Computed values

crystal	symmetry	system	functional	remark	result
CaRhSiN	P4/nmm	-	HSE06 hybrid DFT	-	formation energy -1.2 eV per atom
arsenic(III) selenide	Pnma	in the As<sub>2</sub>S<sub>3</sub> lattice	r2SCAN+D3(BJ)	without LO-TO splitting	highest zone-center phonon frequency 286 cm⁻¹
Al<sub>5</sub>P<sub>3</sub>As<sub>2</sub>	Imm2	-	GFN1-xTB (tight binding)	-	lowest optical phonon at the zone centre (negative if imaginary) 67.59 cm⁻¹
Ti5In	P-62m	-1% biaxial strain in the (0001) plane	DFT-LDA	-	density of states within about 0.2 eV of the Fermi level 0.996 states/eV per atom
InFeB<sub>2</sub>O<sub>6</sub>	R-3	+1% uniaxial deformation along [11-20]	DFT (PBEsol)	not the ground state	largest spin moment on one atom 3.973 μB; energy relative to the unstrained cell 0.744 meV/atom; uniaxial stress, positive in tension 2.460 GPa
magnesium mercury oxide (Mg<sub>7</sub>HgO<sub>8</sub>)	Pmmm	-	r2SCAN meta-GGA	-	volume 10 Å³ per atom
indium aluminum nitride (In<sub>3</sub>AlN<sub>4</sub>)	R3m	-	MACE-MPA-0 (machine-learned potential)	-	volume 15 Å³ per atom
sodium lithium oxide (Na<sub>2</sub>LiO<sub>3</sub>)	Cm	-	PBEsol+D3(BJ)	doubtful: it includes the strain energy of another functional's geometry	formation energy -1.2 eV per atom
scandium palladium germanide (ScPdGe)	P-62m	-	r2SCAN meta-GGA	-	volume 17 Å³ per atom
silver erbium telluride (AgErTe<sub>2</sub>)	R-3m	-	DFT (PBEsol)	-	volume 27 Å³ per atom
YTlSSe	P-6m2	-	HSE06 hybrid DFT	doubtful	mean electron effective mass 0.48 electron masses
Mg2ZrPd	P4/mmm	-	DFT-LDA	-	volume 18 Å³ per atom